Within RPBE//rev-vdW-DF2, AlH2(N(CH3)2)* → AlH(N(CH3)2)* + H* on Al/Co-terminated CoAl(110) (remark: this method puts whole depositions too far uphill) is found to have a reaction energy (each species adsorbed separately) of -0.17 eV.

an isolated pair of neutral Al atoms (lowest electronic state found, relative to the separate atoms) was studied in scalar-relativistic PBE0 (remark: not checked against measurements), where its interaction energy (0.1 Å apart) equals 12485.8 eV, its interaction energy (0.125 Å apart) equals 8767.1 eV, its interaction energy (0.15 Å apart) equals 6471.0 eV, its interaction energy (0.2 Å apart) equals 3827.2 eV, its interaction energy (0.25 Å apart) equals 2412.1 eV and its interaction energy (0.3 Å apart) equals 1601.3 eV.

MoSi2 (space group I4/mmm, no. 139) (C11b structure, in tension along [101], other stresses relaxed) was studied in r²SCAN (remark: not checked against measurements; approximate; only a few wavevectors were tested), where its true stress at the first instability (by a soft phonon) equals 35.7 GPa and its engineering tensile strain at the first instability equals 11.8 %.

Within r²SCAN-D4//ωB97X-D3(BJ), the silylation channel of the gas-phase PtCl2(CO)2 + SiH4 reaction leading to Pt(SiH3)Cl(CO)2 + HCl (remark: not checked against measurements) is found to have a transition-state enthalpy at 298 K (relative to the separated reactants, singlet path, step 2 of 2) of 87.8 kJ/mol.

Within ωB97X-D3(BJ), gaseous CoHCl is found to have a dipole moment of 1.79 D.

Within r²SCAN+rVV10, P42/nmc-phase HfO2 whose cation sites are 6.25% Pr and whose O sites are 1.56% vacant, the vacancies compensating the dopant (stress-free, one quasi-random Hf30Pr2O63 cell) (remark: the tetragonal cell is distorted, and is tetragonal only on average) is found to have a mean Bader charge of Pr of 2.23 e, a mean Bader charge of Hf of 2.73 e and a mean Bader charge of O of -1.37 e.

A vacancy of O next to interstitial H in monoclinic HfO2 (space group P21/c) (charge -1, at a 4-fold site of O, C1 symmetry, local vibrational mode: the highest of 3) was studied in r²SCAN, where its harmonic wavenumber equals 1485 cm-1 and its harmonic wavenumber (D in place of the defect's H) equals 1059 cm-1.

gaseous GaMeCl2 (name: dichloro(methyl)gallium) was studied in ωB97M-V without VV10//ωB97X-D3(BJ), where its dipole moment equals 2.82 D.